Simulation summary

Compound; Symmetry; Case; Theory; Remark; Result
Li2Ca2SbBi; P-6m2, No. 187; -; SG4; without LO-TO splitting; highest optical phonon frequency at Γ 392 1/cm
Rh2PdZn3; P4/mmm; at 12 GPa; HSE06; -; calculated bandgap energy 0.00 eV